Crystal  Space group  Case  Theory  Remark  Result
IGZO  P2/m, no. 10  complex of substitutional Al on the Ga site and the Zn vacancy, Ga and Zn ordered in rows, charge -1, spin 1/2, about C1 symmetry, nucleus: Ga with 5 O at 1.87 to 2.15 Å, 1.9 Å from the atom with the most spin  r2SCAN on HSE06 geometries  this charge is never the stable one  ⁶⁹Ga nuclear quadrupole coupling eQV_zz/h -9.87 MHz; spin density integrated over the atom's Voronoi cell -0.009 electrons
β-gallium oxide  C2/m, no. 12  substitutional As on the O site, charge 0, spin 1/2, on the O site with 3 Ga at a mean 1.91 Å, about Cs symmetry, nucleus: Ga with 3 O at 1.83 to 1.84 Å and 1 As at 2.26 Å, 2.26 Å from the atom with the most spin  DD-PBE0 on HSE06 geometries  this charge is never the stable one  ⁶⁹Ga nuclear quadrupole coupling eQV_zz/h -6.32 MHz; spin density integrated over the atom's Voronoi cell 0.011 electrons
wurtzite GaN  P63mc  O on N's site next to interstitial F, charge +1, spin 1/2, about C1 symmetry, nucleus: Ga with 4 N at 1.95 to 1.96 Å, 2.7 Å from the atom with the most spin  r2SCAN on HSE06 geometries  this charge is never the stable one; the sign means little, as η is near 1  ⁶⁹Ga nuclear quadrupole coupling eQV_zz/h 2.86 MHz